Cu at the Ru(0001)/Si-terminated 3C-SiC(111) coincidence interface, one solute per 0.76 nm² of interface, lattice-matched at 4:3 surface cells with a 30° twist, mismatch strain of 1.4% and 1.4% taken up by SiC | DFT-r2SCAN (remark: not checked against measurements; an idealized interface, with no sites tried inside the SiC) | ΔE_seg (free surface) for a solute moving from a bulk Ru substitutional site onto the Ru fracture surface, negative if bound -0.92 eV
Cu at the Σ13 (31-40) symmetric tilt grain boundary about [0001] in hcp Ru, 1 solute atom per 0.83 nm² | DFT-r2SCAN (remark: not checked against measurements; the host has moments that may be an artifact) | free-surface segregation energy, ΔE_seg^FS, relative to substitutional solute in bulk Ru, with the solute where cleavage leaves it (negative = segregation favored) -1.34 eV